Calculated properties

DFT-r2SCAN run on KUSiO5(OH) (P21) finished: electron DOS effective mass = 26 m₀, effective density of states in the conduction band at 300 K = 3.3e+21 cm^-3, energy separation to the next conduction band = 0.00 eV, hole effective mass m_p* = 2.5 m₀, density of states effective mass of holes = 5.3 m₀, VB effective density of states at 300 K = 3.1e+20 cm^-3